Crystal, System, Method, Remark, Result
a-HfO2 (6.7 OH/nm²), "tetrakis(ethylmethylamido)hafnium adsorbed, lateral cell area 1.19 nm², under 10 Pa of gas", transition-state theory on optB88-vdW//r2SCAN+rVV10, not checked against measurements; crowded by its periodic images; includes a rearrangement of the surface; one patch of a glass that a learned potential made, "log₁₀ of the equilibrium fractional surface coverage of the undissociated molecule at 250 °C, reactions excluded 0.0"
bare WC(0001) with an outermost W layer, "Mo(CO)6 adsorbed, lateral cell area 0.88 nm², under 10 Pa of gas", transition-state theory on rev-vdW-DF2//r2SCAN+rVV10, not checked against measurements, "log₁₀ of the equilibrium fractional surface coverage of the undissociated molecule at 250 °C, reactions excluded 0.0"
pristine Cu(111), "bis(acetylacetonato)dioxomolybdenum adsorbed, lateral cell area 1.48 nm², under 10 Pa of gas", transition-state theory on optB88-vdW//r2SCAN+rVV10, not checked against measurements, "log₁₀ of the equilibrium fractional surface coverage of the undissociated molecule at 250 °C, reactions excluded -0.3"
"Al2O3 (amorphous, 7.2 surface F per nm²)", "bis(cyclopentadienyl)ruthenium adsorbed, lateral cell area 1.11 nm², under 10 Pa of gas", transition-state theory on rev-vdW-DF2//r2SCAN+rVV10, not checked against measurements; one patch of a glass that a learned potential made; the slab has a lower form, "log₁₀ of the equilibrium fractional surface coverage of the undissociated molecule at 250 °C, reactions excluded -4.9"
a-SiO2 (4.1 OH/nm²), "bis(cyclopentadienyl)nickel adsorbed on a full inhibitor layer of (dimethylamino)trimethylsilane (bound by SiMe3(NMe2) + H* → SiC3H9* + C2H7N; 2.8 per nm²), lateral cell area 1.45 nm², under 10 Pa of gas", transition-state theory on optB88-vdW//r2SCAN+rVV10, not checked against measurements; one patch of a glass that a learned potential made; the slab has a lower form; with estimated vibrations, "log₁₀ of the equilibrium fractional surface coverage of the undissociated molecule at 250 °C, reactions excluded -5.9"
"amorphous Si2N2O substrate exposing 1.7 NH2, 3.4 OH and 3.4 NH sites per square nanometer", "bis(cyclopentadienyl)ruthenium adsorbed, lateral cell area 1.18 nm², under 10 Pa of gas", transition-state theory on rev-vdW-DF2//r2SCAN+rVV10, not checked against measurements; one patch of a glass that a learned potential made; the slab has a lower form, "log₁₀ of the equilibrium fractional surface coverage of the undissociated molecule at 250 °C, reactions excluded -6.9"
pristine Ru(0001), "tricarbonyl(trimethylenemethane)ruthenium adsorbed on a full inhibitor layer of diethyl disulfide (bound by Et2S2 → 2 C2H5S*; 2.5 per nm²), less one molecule per cell,, lateral cell area 1.57 nm², under 10 Pa of gas", transition-state theory on optB88-vdW//r2SCAN+rVV10, not checked against measurements; with estimated vibrations, "log₁₀ of the equilibrium fractional surface coverage of the undissociated molecule at 250 °C, reactions excluded -0.4"
pristine W(110), "MoCl5 adsorbed on a full inhibitor layer of FC6H4NH2 (bound by FC6H4NH2 → C6H5NF* + ½ H2; 2.7 per nm²), lateral cell area 1.48 nm², under 10 Pa of gas", transition-state theory on optB88-vdW//r2SCAN+rVV10, "not checked against measurements; each molecule is taken to wait as the bound ion; it binds more strongly between the inhibitors; the adsorbed precursor is ionized, so this holds only at about one per cell; with estimated vibrations", "log₁₀ of the equilibrium fractional surface coverage of the undissociated molecule at 400 °C, reactions excluded -1.4"
bare TiN(100), "bis(1-dimethylamino-2-propoxo)copper adsorbed, 1.78 nm² cell, gas at 10 Pa", transition-state theory on optB88-vdW//r2SCAN+rVV10, not checked against measurements; the adsorbed molecule has a nearly broken bond, "log₁₀ of the equilibrium fractional surface coverage of the undissociated molecule at 250 °C, reactions excluded 0.0"
"θ-TaN(0001), with a full layer of NH in the places of the next N", "MoO2Cl2 adsorbed, 0.89 nm² cell, gas at 10 Pa", transition-state theory on r2SCAN+rVV10, not checked against measurements; crowded by its periodic images; the adsorbed molecule is an ion, "log₁₀ of the equilibrium fractional surface coverage of the undissociated molecule at 250 °C, reactions excluded -3.3"
amorphous Si3N4 with surface densities of 4.3 NH2 and 4.3 NH per nm², "MoO2Cl2 adsorbed on a full inhibitor layer of octylphosphonic acid (bound by OctPO3H2 + NH2* → PC8H18O3* + NH3; 4.3 per nm²), less one molecule per cell,, lateral cell area 1.16 nm², under 10 Pa of gas", transition-state theory on r2SCAN+rVV10, not checked against measurements; one patch of a glass that a learned potential made; the reference layer relaxed to a lower form; the slab has a lower form; with estimated vibrations, "log₁₀ of the equilibrium fractional surface coverage of the undissociated molecule at 400 °C, reactions excluded -9.3"
Si(100)-(2×1) surface with one OH and one H per dimer and all OH groups aligned on one side of the row, "bis(cyclopentadienyl)ruthenium adsorbed, lateral cell area 1.18 nm², under 10 Pa of gas", transition-state theory on ωB97M-V//r2SCAN+rVV10, not checked against measurements, "log₁₀ of the equilibrium fractional surface coverage of the undissociated molecule at 250 °C, reactions excluded -4.8"